compound	case	method	remark	result
bare silicon (100) with p(2×2) dimer buckling	one impact of a neutral 50 eV Ne atom, incidence along the surface normal, lateral distance 1.79 Å to an Si atom at the top and 0.84 Å to an Si atom 1.4 Å below the top, slab temperature 0 K	RPBE on r2SCAN geometries	not checked against measurements; not converged with the k-mesh; one trajectory, not a mean	energy of the relaxed slab containing the Ne, plus the ejecta at rest, minus that of the untouched slab and the free projectile 9.46 eV
structurally rearranged amorphous Si3N4 surface bearing NH2 and NH groups	one impact of a neutral 25 eV Ne atom, incident along the normal, aimed at a point 0.1 Å from the highest Si atom, on a line that passes 0.60 Å from H 0.7 Å above the top and 0.66 Å from N at the top, slab at 0 K	r2SCAN+rVV10 on r2SCAN geometries	not checked against measurements; a longer run might end differently; one trajectory, not a mean; a learned potential made the glass	residual energy change ΔE (relaxed slab and departed species at rest minus unperturbed slab and free projectile) 6.45 eV
fluorinated monoclinic HfO2(-111), with 18.3 F per nm², after adding 3.1 HF per nm²	one impact of a neutral 25 eV Ar atom, incident along the normal, on a line that passes 1.60 Å from F 2.5 Å below the top and 0.76 Å from F 3.6 Å below the top, slab at 0 K	r2SCAN meta-GGA	not checked against measurements; one trajectory, not a mean; too near zero to tell its sign	residual energy change ΔE (relaxed slab and departed species at rest minus unperturbed slab and free projectile) 0.13 eV
rearranged form of amorphous SiO2 with F	one impact of a neutral 25 eV Xe atom, incident along the normal, on a line that passes 0.56 Å from F 1.4 Å below the top and 0.92 Å from Si 2.3 Å below the top, slab at 0 K	RPBE on r2SCAN geometries	not checked against measurements; the slab is thin for this impact; one trajectory, not a mean; a learned potential made the glass	residual energy change ΔE (relaxed slab and departed species at rest minus unperturbed slab and free projectile) 3.71 eV